compound & method & remark & result \\
\hline
Ni$_5$Ga$_3$ deposited on c-BN(110) & r²SCAN with HSE06 band edges & this method failed its lab check & electron barrier 3.02 eV; hole barrier 2.76 eV \\
amorphous Ta$_{0.7}$Sm$_{0.3}$O$_{2.2}$/4H-SiC interface & r2SCAN & a learned potential made the glass & insulator density 7.187 g/cm³; insulator's optical permittivity 3.889 \\
crystalline Ru3Zn on amorphous HfO2 & r2SCAN & a learned potential made the glass & work function of the parted electrode 4.861 eV; unrelaxed work of separation 1.198 J/m² \\
cubic LaTe(100)/grossite CaAl$_4$O$_7$(100) interface & r²SCAN+rVV10 & this method failed a lab check: work of separation & work of separation 0.64 J/m² \\